- dissociation of adsorbed CH3CHC into CH2CHC* and H* on Si-terminated t-MoSi2(112) (tetragonal): RPBE//rev-vdW-DF2 (remark: not checked against measurements; the surface itself rearranges) reaction energy at infinite separation of the adsorbed species -0.50 eV
- amorphous SiO2 with 4.1×10¹⁴ OH/cm², reaction O-H* + O-Hf(NEt2)3* → (O)2Hf(NEt2)2* + HNEt2 (later ligand exchange; following O-H* + Hf(NEt2)4 → O-Hf(NEt2)3* + HNEt2; the grafted Hf is bonded to one O of the surface), 1.45 nm² cell: RPBE//r2SCAN+rVV10 (remark: not checked against measurements; may be largely strain; one patch of a glass that a learned potential made) reaction energy with products at infinite separation -0.70 eV, energy of reaction to the adsorbed products (desorption not included) -0.07 eV, product desorption energy -0.62 eV